Calculated properties

hexagonal Ru in P6₃/mmc, Ga_Ru at the (0001) I1 stacking fault by r2SCAN (remark: this method missed its lab check; the reference site may not be converged) -> change in fault energy per 1% of sites, estimated for a dilute random solid solution -15.7 mJ/m²